Crystal	Space group	Theory	Result
gold rhodium tin selenide (AuRhSnSe3)	Cmcm	r²SCAN	partial DOS of Au 5d states at E_F per eV and Au atom 0.21; partial DOS of Rh 4d states at E_F per eV and Rh atom 0.52; partial DOS of Sn 5s states at E_F per eV and Sn atom 0.15; partial DOS of Sn 5p states at E_F per eV and Sn atom 0.18; partial DOS of Se 4p states at E_F per eV and Se atom 0.34
Ta-Ni-Pd compound Ta2NiPd6	Fmmm	r²SCAN	partial DOS of Ta 5d states at E_F per eV and Ta atom 1.45; partial DOS of Ni 3d states at E_F per eV and Ni atom 0.58; partial DOS of Pd 4d states at E_F per eV and Pd atom 0.34
strontium aluminum germanide (Sr2AlGe)	P21/m	r²SCAN	partial DOS of Sr 4d states at E_F per eV and Sr atom 0.48; partial DOS of Al 3p states at E_F per eV and Al atom 0.76; partial DOS of Ge 4s states at E_F per eV and Ge atom 0.006; partial DOS of Ge 4p states at E_F per eV and Ge atom 0.29
Ag2HgGeTeSe3	Cm	r²SCAN+rVV10	partial DOS of Se 4p states at E_F per eV and Se atom 0.005
V-Fe-Zn compound V2Fe3Zn2	Cmmm	r²SCAN	partial DOS of V 3d states at E_F per eV and V atom 0.42; partial DOS of Fe 3d states at E_F per eV and Fe atom 0.71; partial DOS of Zn 3d states at E_F per eV and Zn atom 0.007
Nb2VRu3	P4/mmm	r²SCAN	partial DOS of Nb 4d states at E_F per eV and Nb atom 1.05; partial DOS of V 3d states at E_F per eV and V atom 0.83; partial DOS of Ru 4d states at E_F per eV and Ru atom 0.78
Ba-Pd-Al compound BaPdAl	P4/nmm	r²SCAN+rVV10	partial DOS of Ba 5d states at E_F per eV and Ba atom 0.78; partial DOS of Pd 4d states at E_F per eV and Pd atom 0.20; partial DOS of Al 3p states at E_F per eV and Al atom 0.50
La-Mg-Ni compound La3MgNi8	R3m	r²SCAN	partial DOS of La 5d states at E_F per eV and La atom 0.29; partial DOS of La 4f states at E_F per eV and La atom 0.040; partial DOS of Ni 3d states at E_F per eV and Ni atom 0.45
lanthanum aluminum oxide (La3Al2O7)	I4/mmm	r²SCAN	partial DOS of La 5d states at E_F per eV and La atom 0.44; partial DOS of La 4f states at E_F per eV and La atom 0.22; partial DOS of Al 3p states at E_F per eV and Al atom 0.002; partial DOS of O 2p states at E_F per eV and O atom 0.032
Hf6Al6N	Fd-3m	r²SCAN	partial DOS of Hf 5d states at E_F per eV and Hf atom 0.71; partial DOS of Al 3p states at E_F per eV and Al atom 0.19; partial DOS of N 2p states at E_F per eV and N atom 0.039
NaPdPb	Fmmm	r²SCAN	partial DOS of Pd 4d states at E_F per eV and Pd atom 0.30; partial DOS of Pb 6s states at E_F per eV and Pb atom 0.054; partial DOS of Pb 6p states at E_F per eV and Pb atom 0.68
Ho3Ni6Al2	Im-3m	r²SCAN	partial DOS of Ho 5d states at E_F per eV and Ho atom 0.63; partial DOS of Ni 3d states at E_F per eV and Ni atom 0.34; partial DOS of Al 3p states at E_F per eV and Al atom 0.51
Mo8Fe	I4/mmm	r²SCAN	partial DOS of Mo 4d states at E_F per eV and Mo atom 0.45; partial DOS of Fe 3d states at E_F per eV and Fe atom 0.30
strontium cobalt palladium nitride (Sr2CoPdN)	P4/mmm	r²SCAN	partial DOS of Sr 4d states at E_F per eV and Sr atom 0.18; partial DOS of Co 3d states at E_F per eV and Co atom 0.15; partial DOS of Pd 4d states at E_F per eV and Pd atom 0.11; partial DOS of N 2p states at E_F per eV and N atom 0.015
BiCaGe	Cmcm	r²SCAN+rVV10	partial DOS of Ca 3d states at E_F per eV and Ca atom 0.26; partial DOS of Ge 4s states at E_F per eV and Ge atom 0.049; partial DOS of Ge 4p states at E_F per eV and Ge atom 0.29; partial DOS of Bi 6s states at E_F per eV and Bi atom 0.036; partial DOS of Bi 6p states at E_F per eV and Bi atom 0.41
Zr-Ti-Co-Pd compound ZrTiCoPd	P4mm	r²SCAN	partial DOS of Zr 4d states at E_F per eV and Zr atom 0.90; partial DOS of Ti 3d states at E_F per eV and Ti atom 0.56; partial DOS of Co 3d states at E_F per eV and Co atom 0.23; partial DOS of Pd 4d states at E_F per eV and Pd atom 0.20
Ca-Ni-Zn compound CaNi2Zn3	P6/mmm	r²SCAN	partial DOS of Ca 3d states at E_F per eV and Ca atom 0.36; partial DOS of Ni 3d states at E_F per eV and Ni atom 0.57; partial DOS of Zn 3d states at E_F per eV and Zn atom 0.013
Hf-Ni-Sn compound Hf2Ni9Sn	P4/mmm	r²SCAN	partial DOS of Hf 5d states at E_F per eV and Hf atom 0.080; partial DOS of Ni 3d states at E_F per eV and Ni atom 0.12; partial DOS of Sn 5s states at E_F per eV and Sn atom 0.015; partial DOS of Sn 5p states at E_F per eV and Sn atom 0.26
Sc-Rh-In compound ScRhIn	Cmcm	r²SCAN	partial DOS of Sc 3d states at E_F per eV and Sc atom 0.61; partial DOS of Rh 4d states at E_F per eV and Rh atom 0.39; partial DOS of In 5s states at E_F per eV and In atom 0.037; partial DOS of In 5p states at E_F per eV and In atom 0.46
Rh-Ir-Sn compound Rh2IrSn4	C2/m	r²SCAN	partial DOS of Rh 4d states at E_F per eV and Rh atom 0.42; partial DOS of Ir 5d states at E_F per eV and Ir atom 0.32; partial DOS of Sn 5s states at E_F per eV and Sn atom 0.048; partial DOS of Sn 5p states at E_F per eV and Sn atom 0.32
Zn-Al compound ZnAl8	I4/mmm	r²SCAN	partial DOS of Zn 3d states at E_F per eV and Zn atom 0.018; partial DOS of Al 3p states at E_F per eV and Al atom 0.23
barium terbium manganese oxide (BaTb2Mn2O7)	C2/m	r²SCAN+U	partial DOS of Ba 5d states at E_F per eV and Ba atom 0.003; partial DOS of Tb 5d states at E_F per eV and Tb atom 0.009; partial DOS of Mn 3d states at E_F per eV and Mn atom 0.25; partial DOS of O 2p states at E_F per eV and O atom 0.066
rhodium iridium germanide (RhIrGe2)	Pmn21	r²SCAN	partial DOS of Rh 4d states at E_F per eV and Rh atom 0.54; partial DOS of Ir 5d states at E_F per eV and Ir atom 0.56; partial DOS of Ge 4s states at E_F per eV and Ge atom 0.056; partial DOS of Ge 4p states at E_F per eV and Ge atom 0.31
Ta-W-Mo compound TaW3Mo4	Pmmm	r²SCAN	partial DOS of Ta 5d states at E_F per eV and Ta atom 0.23; partial DOS of W 5d states at E_F per eV and W atom 0.25; partial DOS of Mo 4d states at E_F per eV and Mo atom 0.49